Ar (space group Fm-3m), at 2 GPa | PBEsol+D3 | enthalpy relative to the bcc phase: -12.95 meV atom⁻¹